First-principles data

Q: What does HSE06 (relaxed in HSE06) give for interstitial O in amorphous InGaZnO4 (at a site where it rests at charge 0 as a peroxide ion, with O bonded to Ga at 1.98 Å, Zn at 2.23 Å, In at 2.25 Å, and O bonded to Ga at 1.97 Å, Zn at 2.43 Å) (remark: a learned potential made the glass; not checked against measurements, and a related check on crystals missed; one site in one model)?
A: The transition level below conduction band (0/-1) is 1.31 eV, the transition level below conduction band (-1/-2) is 1.44 eV, the transition level above valence band (0/-2) is 1.14 eV, the transition level above valence band (0/-1) is 1.20 eV and the transition level above valence band (-1/-2) is 1.07 eV.